Calculated properties

HSE06 gives CsCl-type RhY (crystal structure from r2SCAN) a ρ₀λ product (constant mean free path approximation) of 14.9 ×10⁻¹⁶ Ω m².

r2SCAN predicts that In₃Ir (Pnma, orthorhombic) (r²SCAN meta-GGA geometry, axes labelled b, a, c from longest to shortest) has a resistivity–mean free path product for transport along a, constant-λ approximation of 22.8 ×10⁻¹⁶ Ω m², a ρ₀λ product along b (constant mean free path approximation) of 20.7 ×10⁻¹⁶ Ω m², a c-axis ρ₀λ figure of merit in the constant-mean-free-path approximation of 21.2 ×10⁻¹⁶ Ω m² and a resistivity × mean free path (constant MFP, based on direction-averaged conductivity) of 21.5 ×10⁻¹⁶ Ω m².

HSE06 gives Ni₂YSi₂ (I4/mmm, tetragonal) (crystal structure from r2SCAN) a resistivity–mean free path product for transport along a, constant-λ approximation of 12.0 ×10⁻¹⁶ Ω m², a c-axis ρ₀λ figure of merit in the constant-mean-free-path approximation of 7.87 ×10⁻¹⁶ Ω m² and a resistivity × mean free path (constant MFP, based on direction-averaged conductivity) of 10.2 ×10⁻¹⁶ Ω m².

LAK gives Cu₄Sc₃Si₄ (Immm, orthorhombic) (r2SCAN-optimized geometry with lattice parameters a < b < c) a resistivity–mean free path product for transport along a, constant-λ approximation of 21.5 ×10⁻¹⁶ Ω m², a ρ₀λ product along b (constant mean free path approximation) of 25.2 ×10⁻¹⁶ Ω m², a c-axis ρ₀λ figure of merit in the constant-mean-free-path approximation of 49.9 ×10⁻¹⁶ Ω m² and a resistivity × mean free path (constant MFP, based on direction-averaged conductivity) of 28.3 ×10⁻¹⁶ Ω m².

r2SCAN gives half-Heusler RuHfSb (crystal structure from r2SCAN) a ρ₀λ product (constant mean free path approximation) of 10.5 ×10⁻¹⁶ Ω m².

LAK gives PbHgCa (P6₃/mmc, hexagonal) (crystal structure from r2SCAN) a resistivity–mean free path product for transport along a, constant-λ approximation of 20.0 ×10⁻¹⁶ Ω m², a c-axis ρ₀λ figure of merit in the constant-mean-free-path approximation of 29.2 ×10⁻¹⁶ Ω m² and a resistivity × mean free path (constant MFP, based on direction-averaged conductivity) of 22.3 ×10⁻¹⁶ Ω m².

LAK predicts that half-Heusler PtMgSb (remark: not checked against measurements) has a ρ₀λ product (constant mean free path approximation) of 11.5 ×10⁻¹⁶ Ω m².

HSE06 predicts that MoHfSi (Pnma, orthorhombic) (structure optimized with r2SCAN, axes chosen so that c > a > b) has a resistivity–mean free path product for transport along a, constant-λ approximation of 22.8 ×10⁻¹⁶ Ω m², a ρ₀λ product along b (constant mean free path approximation) of 28.1 ×10⁻¹⁶ Ω m², a c-axis ρ₀λ figure of merit in the constant-mean-free-path approximation of 23.7 ×10⁻¹⁶ Ω m² and a resistivity × mean free path (constant MFP, based on direction-averaged conductivity) of 24.7 ×10⁻¹⁶ Ω m².

LAK predicts that Rh₅Y (P6/mmm, hexagonal) (remark: not checked against measurements; the lattice has imaginary phonons at 295 K in one or more functionals) has a resistivity–mean free path product for transport along a, constant-λ approximation of 8.74 ×10⁻¹⁶ Ω m², a c-axis ρ₀λ figure of merit in the constant-mean-free-path approximation of 5.46 ×10⁻¹⁶ Ω m² and a ρλ averaged over directions at constant λ of 7.29 ×10⁻¹⁶ Ω m².

HSE06 predicts that GaAu₂ (Cmc2₁, orthorhombic) (r2SCAN-optimized geometry with lattice parameters a < c < b) has a resistivity–mean free path product for transport along a, constant-λ approximation of 22.8 ×10⁻¹⁶ Ω m², a ρ₀λ product along b (constant mean free path approximation) of 25.5 ×10⁻¹⁶ Ω m², a c-axis ρ₀λ figure of merit in the constant-mean-free-path approximation of 29.3 ×10⁻¹⁶ Ω m² and a resistivity × mean free path (constant MFP, based on direction-averaged conductivity) of 25.6 ×10⁻¹⁶ Ω m².

LAK predicts that dibarium nitride (R3̄m, rhombohedral) (crystal structure from r2SCAN) (remark: without dispersion, so weakly bound layers or chains may lie too far apart) has a resistivity–mean free path product for transport along a, constant-λ approximation of 29.1 ×10⁻¹⁶ Ω m², a c-axis ρ₀λ figure of merit in the constant-mean-free-path approximation of 499 ×10⁻¹⁶ Ω m² and a resistivity × mean free path (constant MFP, based on direction-averaged conductivity) of 42.3 ×10⁻¹⁶ Ω m².

r2SCAN predicts that ZnCu₂Zr (Fm3̄m, cubic) (crystal structure from r2SCAN) has a ρ₀λ product (constant mean free path approximation) of 15.1 ×10⁻¹⁶ Ω m².

HSE06 predicts that CuZrSi (Pnma, orthorhombic) (structure optimized with r2SCAN, axes chosen so that c > a > b) has a resistivity–mean free path product for transport along a, constant-λ approximation of 14.4 ×10⁻¹⁶ Ω m², a ρ₀λ product along b (constant mean free path approximation) of 23.9 ×10⁻¹⁶ Ω m², a c-axis ρ₀λ figure of merit in the constant-mean-free-path approximation of 25.3 ×10⁻¹⁶ Ω m² and a resistivity × mean free path (constant MFP, based on direction-averaged conductivity) of 19.9 ×10⁻¹⁶ Ω m².

HSE06 gives Pd₄Y₃ (R3̄, rhombohedral) (crystal structure from r2SCAN) a resistivity–mean free path product for transport along a, constant-λ approximation of 26.4 ×10⁻¹⁶ Ω m², a c-axis ρ₀λ figure of merit in the constant-mean-free-path approximation of 24.1 ×10⁻¹⁶ Ω m² and a resistivity × mean free path (constant MFP, based on direction-averaged conductivity) of 25.6 ×10⁻¹⁶ Ω m².

HSE06 gives CrB-type vanadium monoboride (Cmcm, orthorhombic) (remark: not checked against measurements) a resistivity–mean free path product for transport along a, constant-λ approximation of 19.6 ×10⁻¹⁶ Ω m², a ρ₀λ product along b (constant mean free path approximation) of 13.2 ×10⁻¹⁶ Ω m², a c-axis ρ₀λ figure of merit in the constant-mean-free-path approximation of 12.5 ×10⁻¹⁶ Ω m² and a ρλ averaged over directions at constant λ of 14.5 ×10⁻¹⁶ Ω m².

r²SCAN+SOC predicts that Pt₂Mo (Immm, orthorhombic) (r2SCAN-optimized geometry with lattice parameters a < b < c) (remark: the lattice has imaginary phonons at 295 K in one or more functionals) has a resistivity–mean free path product for transport along a, constant-λ approximation of 5.22 ×10⁻¹⁶ Ω m², a ρ₀λ product along b (constant mean free path approximation) of 11.6 ×10⁻¹⁶ Ω m², a c-axis ρ₀λ figure of merit in the constant-mean-free-path approximation of 17.6 ×10⁻¹⁶ Ω m² and a resistivity × mean free path (constant MFP, based on direction-averaged conductivity) of 8.96 ×10⁻¹⁶ Ω m².